Calculated properties

According to HSE06+D3(BJ)//r2SCAN+rVV10, a 2-atom molybdenum cluster adsorbed on the (2×1)-reconstructed Si(100) surface passivated by one OH and one H per dimer, with all OH aligned on one side of the row (lowest form found, including any reaction with the surface) (remark: the same calculation in r2SCAN+rVV10 missed its lab check; may include a change of the surface itself; an atom lies within the surface; the lowest form lies wholly beneath the top layer; it reacts with the surface, and a lower structure may well be missing) has a binding energy per atom against isolated adatoms (positive if bound) of 0.12 eV and a binding energy per atom against free atoms (positive if bound) of 3.76 eV.